the exchange reaction WH(O)2Cl(g) + SiH4(g) → WH2(O)2(g) + SiH3Cl(g) was studied in CCSD(T)//ωB97X-D3(BJ) (remark: not checked against measurements), where its ΔH_r(T = 298 K) equals 69.0 kJ/mol.